Computed values

Q: What does DFT (r2SCAN) give for ordered In0.2Ga0.8P0.8Sb0.2 [No. 8]?
A: The computed band gap is 1.11 eV.

Q: What does r2SCAN-L give for AgAu5TaNbS8 [No. 115]?
A: The computed band gap is 0.72 eV.